Computed values

[hybrid DFT (HSE06)] Chevrel-type Mo6CdSe8, r2SCAN structure: ballistic conductance per unit area across the (0001) plane = 0.129 ×10¹⁵ S/m², ballistic conductance per unit area across the (10-10) plane = 0.127 ×10¹⁵ S/m², ballistic conductance per unit area across the (11-20) plane = 0.126 ×10¹⁵ S/m², ballistic conductance per unit area across the (10-11) plane = 0.130 ×10¹⁵ S/m²